First-principles data

IrSiO4 in P21 by r2SCAN -> energy of formation -1.89 eV per atom
MgNiZrO4 in No. 13 by r2SCAN+U -> energy of formation -2.76 eV per atom
Ac4Ni4Hf3Sn4F8 in No. 164 by HSE06 -> energy of formation -2.36 eV per atom
Sr2TaP2 in No. 8 by r2SCAN -> energy of formation -1.01 eV per atom
RbCO2N4 in C2/c by r2SCAN+rVV10 -> energy of formation -0.23 eV per atom
GeMo2O7 in No. 13 by r2SCAN+rVV10 -> energy of formation -1.93 eV per atom
Y2Ga3 in No. 71 by r2SCAN -> energy of formation -0.66 eV per atom
FeReO4 in No. 18 by r2SCAN+U -> energy of formation -1.71 eV per atom
Li3MgMn4SiAs3 in Pmm2 by r2SCAN -> energy of formation -0.56 eV per atom
CuNOF4 in No. 9 by r2SCAN+U -> energy of formation -1.14 eV per atom
HfWRu in No. 99 by r2SCAN -> energy of formation -0.46 eV per atom
InNbTe3 in No. 143 by r2SCAN+rVV10 -> energy of formation -0.49 eV per atom